Computed values

the transition state of the gas-phase ligand exchange Ni(CH2CHCH2)Cp + GeH4 → NiHCp + GeH3CH2CHCH2, triplet path by ωB97X-D3(BJ) => interatomic distance R(Ni-C) of the cleaving bond 2.13 angstrom, Ni-C Mayer bond order (breaking bond) 1.05, interatomic distance R(Ge-H) of the cleaving bond 2.03 angstrom, Ge-H Mayer bond order (breaking bond) 0.27, incipient Ni–H bond distance 1.58 angstrom, Mayer's bond order for the nascent nickel-hydrogen bond 0.66
intermediate of the gas-phase ligand exchange NiCp(NO) + Al(CH3)3 → Ni(CH3)(NO) + Al(CH3)2Cp, singlet state, old and new bonds both present by ωB97X-D3(BJ) (remark: spin-contaminated) => nickel–carbon distance for the bond that the reaction cleaves 2.20 angstrom, MBO of the Ni–C bond that breaks in the reaction 1.46, aluminum–carbon distance for the bond that the reaction cleaves 2.06 angstrom, MBO of the Al–C bond that breaks in the reaction 0.70, Ni–C distance (bond formed in the reaction) 2.18 angstrom, MBO of the Ni–C bond that forms in the reaction 0.43